## aqueous-phase [Ta(C₄H₄O₆)(OH)₃(H₂O)], distorted octahedral, singlet, ligand bound by 1 alcohol O and 1 carboxyl O, protonated at alcohol O and carboxyl O; ligand, in any protonation state: L-tartrate
ωB97M-V/SMD//B3LYP-D4 with no outer waters results
HOMO energy: -10.215 eV
LUMO energy (may be a diffuse state): 0.641 eV
continuum solvation energy: -177.1 kJ/mol
dipole moment: 11.58 D

## aqueous-phase [Ru(C₆H₄O₂)(H₂O)₄], octahedral, singlet, ligand bound by 2 phenolic O; ligand, in any protonation state: catecholate
ωB97M-V/SMD//B3LYP-D4 with no outer waters results
HOMO energy: -6.658 eV
LUMO energy (may be a diffuse state): 0.567 eV
continuum solvation energy: -205.4 kJ/mol
dipole moment: 15.30 D

## [Al(C₂O₄)(H₂O)₄]+ in aqueous media, octahedral, singlet, ligand bound by 2 carboxyl O; ligand, in any protonation state: oxalate
ωB97M-V/SMD//B3LYP-D4 with no outer waters results
HOMO energy: -10.187 eV
LUMO energy (may be a diffuse state): 0.379 eV
continuum solvation energy: -599.4 kJ/mol
dipole moment (about the center of mass): 30.19 D

## aqueous species Ga(CH₃S)(H₂O)₅²⁺, octahedral, singlet, ligand bound by 1 thiol S; ligand, in any protonation state: methanethiolate
ωB97M-V/SMD//B3LYP-D4 with no outer waters results
HOMO energy: -8.852 eV
LUMO energy (may be a diffuse state): 0.171 eV
continuum solvation energy: -987.3 kJ/mol
dipole moment (about the center of mass): 16.51 D

## [Fe(C₂H₃N)(H₂O)₅]3+ in water, octahedral, sextet, ligand bound by 1 N; ligand, in any protonation state: acetonitrile
ωB97M-V/SMD//B3LYP-D4 with no outer waters results
HOMO energy: -12.891 eV
LUMO energy (may be a diffuse state): -2.909 eV
continuum solvation energy: -1804.2 kJ/mol
dipole moment (about the center of mass): 6.93 D

## solute HBr in liquid H2O, singlet
ωB97M-V/SMD//B3LYP-D4 with no outer waters results
HOMO energy: -11.010 eV
LUMO energy (may be a diffuse state): 1.149 eV
continuum solvation energy: -7.3 kJ/mol
dipole moment: 1.21 D

## aqueous [V(H2O)6]³⁺, octahedral, triplet
ωB97M-V/SMD//B3LYP-D4 with no outer waters results
HOMO energy: -11.356 eV
LUMO energy (may be a diffuse state): -1.469 eV
continuum solvation energy: -1958.1 kJ/mol
dipole moment (about the center of mass): 0.09 D

## aqueous [Sn(C6H4O2)(OH)2]²⁻, distorted seesaw, singlet, ligand bound by 2 phenolic O; ligand, in any protonation state: catecholate
ωB97M-V/SMD//B3LYP-D4 with no outer waters results
HOMO energy: -6.874 eV
LUMO energy (may be a diffuse state): 1.089 eV
continuum solvation energy: -807.5 kJ/mol
dipole moment (about the center of mass): 6.36 D

## [Ru(N₂H₄)(H₂O)₅]3+ in water, octahedral, doublet, ligand bound by 1 amine N; ligand, in any protonation state: hydrazine
ωB97M-V/SMD//B3LYP-D4 with no outer waters results
HOMO energy: -10.571 eV
LUMO energy (may be a diffuse state): -1.658 eV
continuum solvation energy: -1911.8 kJ/mol
dipole moment (about the center of mass): 1.82 D

## Zn(C₃H₂O₄)(OH)(H₂O)₃⁻ (aq), distorted trigonal bipyramidal, singlet, ligand bound by 1 carboxyl O; ligand, in any protonation state: malonate
ωB97M-V/SMD//B3LYP-D4 with no outer waters results
HOMO energy: -9.640 eV
LUMO energy (may be a diffuse state): 0.572 eV
continuum solvation energy: -329.7 kJ/mol
dipole moment (about the center of mass): 10.34 D

## [Ru(C₂H₆O₂)(H₂O)₄]3+ in water, octahedral, doublet, ligand bound by 2 alcohol OH, protonated at coordinated alcohol O ×2; ligand, in any protonation state: ethylene glycol
ωB97M-V/SMD//B3LYP-D4 with no outer waters results
HOMO energy: -10.657 eV
LUMO energy (may be a diffuse state): -1.846 eV
continuum solvation energy: -1920.0 kJ/mol
dipole moment (about the center of mass): 7.62 D

## [FeF₂(H₂O)₄]+ in aqueous media, octahedral coordination, spin sextet
ωB97M-V/SMD//B3LYP-D4 with no outer waters results
HOMO energy: -11.803 eV
LUMO energy (may be a diffuse state): -1.320 eV
continuum solvation energy: -416.7 kJ/mol
dipole moment (about the center of mass): 15.43 D

## aqueous species FeBr(H₂O)₅²⁺, octahedral coordination, spin sextet
ωB97M-V/SMD//B3LYP-D4 with no outer waters results
HOMO energy: -10.642 eV
LUMO energy (may be a diffuse state): -2.440 eV
continuum solvation energy: -966.2 kJ/mol
dipole moment (about the center of mass): 18.38 D

## Zn(C₆H₄O₂)(OH)(H₂O)⁻ (aq), distorted tetrahedral, singlet, ligand bound by 2 phenolic O; ligand, in any protonation state: catecholate
ωB97M-V/SMD//B3LYP-D4 with no outer waters results
HOMO energy: -7.110 eV
LUMO energy (may be a diffuse state): 0.658 eV
continuum solvation energy: -296.7 kJ/mol
dipole moment (about the center of mass): 5.23 D

## [MoF₂(H₂O)₄]+ in aqueous media, octahedrally coordinated, quartet spin state
ωB97M-V/SMD//B3LYP-D4 with no outer waters results
HOMO energy: -8.351 eV
LUMO energy (may be a diffuse state): 0.425 eV
continuum solvation energy: -451.9 kJ/mol
dipole moment (about the center of mass): 17.39 D

## aqueous [RuO3(OH)(H2O)]⁻, trigonal bipyramidal, triplet
ωB97M-V/SMD//B3LYP-D4 with no outer waters results
HOMO energy: -9.018 eV
LUMO energy (may be a diffuse state): -0.591 eV
continuum solvation energy: -328.4 kJ/mol
dipole moment (about the center of mass): 7.52 D

## aqueous species Zn(NH₃)₃(H₂O)₃²⁺, distorted octahedral, S = 0
ωB97M-V/SMD//B3LYP-D4 with no outer waters results
HOMO energy: -10.969 eV
LUMO energy (may be a diffuse state): 0.494 eV
continuum solvation energy: -834.3 kJ/mol
dipole moment (about the center of mass): 4.15 D

## aqueous species In(C₄H₄NO₂)(H₂O)₅²⁺, octahedral, singlet, ligand bound by 1 amide N; ligand, in any protonation state: succinimidate
ωB97M-V/SMD//B3LYP-D4 with no outer waters results
HOMO energy: -10.528 eV
LUMO energy (may be a diffuse state): 0.024 eV
continuum solvation energy: -930.5 kJ/mol
dipole moment (about the center of mass): 13.58 D

## aqueous-phase [Mn(C₂O₄)(H₂O)₄], octahedral, sextet, ligand bound by 2 carboxyl O; ligand, in any protonation state: oxalate
ωB97M-V/SMD//B3LYP-D4 with no outer waters results
HOMO energy: -8.836 eV
LUMO energy (may be a diffuse state): 0.504 eV
continuum solvation energy: -342.3 kJ/mol
dipole moment: 27.67 D

## Ti(C₆H₅O₇)(OH)₂(H₂O)⁻ (aq), distorted octahedral, singlet, ligand bound by 1 alcohol O and 2 carboxyl O, protonated at carboxyl O; ligand, in any protonation state: citrate
ωB97M-V/SMD//B3LYP-D4 with no outer waters results
HOMO energy: -9.914 eV
LUMO energy (may be a diffuse state): 0.513 eV
continuum solvation energy: -300.2 kJ/mol
dipole moment (about the center of mass): 13.45 D

## [In(C₂H₆O₂)(H₂O)₅]3+ in water, octahedral, singlet, ligand bound by 1 alcohol OH, protonated at alcohol O and coordinated alcohol O; ligand, in any protonation state: ethylene glycol
ωB97M-V/SMD//B3LYP-D4 with no outer waters results
HOMO energy: -11.266 eV
LUMO energy (may be a diffuse state): -0.164 eV
continuum solvation energy: -1829.7 kJ/mol
dipole moment (about the center of mass): 0.76 D

## SbCl₄(H₂O)⁻ (aq), distorted square pyramidal, S = 0
ωB97M-V/SMD//B3LYP-D4 with no outer waters results
HOMO energy: -8.723 eV
LUMO energy (may be a diffuse state): 0.324 eV
continuum solvation energy: -233.5 kJ/mol
dipole moment (about the center of mass): 7.81 D

## aqueous [In(NO3)(H2O)5]²⁺, octahedral, singlet, ligand bound by 1 O; ligand, in any protonation state: nitrate
ωB97M-V/SMD//B3LYP-D4 with no outer waters results
HOMO energy: -10.963 eV
LUMO energy (may be a diffuse state): -0.152 eV
continuum solvation energy: -1092.8 kJ/mol
dipole moment (about the center of mass): 23.43 D

## MoF(OH)₄(H₂O)⁻ (aq), distorted octahedral, triplet
ωB97M-V/SMD//B3LYP-D4 with no outer waters results
HOMO energy: -7.557 eV
LUMO energy (may be a diffuse state): 0.728 eV
continuum solvation energy: -360.7 kJ/mol
dipole moment (about the center of mass): 11.29 D